Calculated properties

PBEsol gives YZrTiNi9 (R3m, rhombohedral) (under biaxial strain of +1% in the (0001) plane) a density of states within about 0.4 eV of the Fermi level of 1.087 states/eV per atom, an energy relative to the unstrained cell of 2.780 meV/atom and a mean in-plane stress, positive in tension of 3.320 GPa.

LDA gives Ga3Al5N7As (P3m1, trigonal) a density of states within about 0.4 eV of the Fermi level of 0.084 states/eV per atom.